DFT results

[DFT (r2SCAN)] Hf2ZrGa3Al6 (Fmmm), -0.8% (001) biaxial strain (remark: without LO-TO splitting): highest optical phonon frequency at Γ = 355 cm-1
[PBEsol+D3(BJ)] RbCd4P2As (R-3m) (remark: without LO-TO splitting): highest optical phonon frequency at Γ = 293 cm-1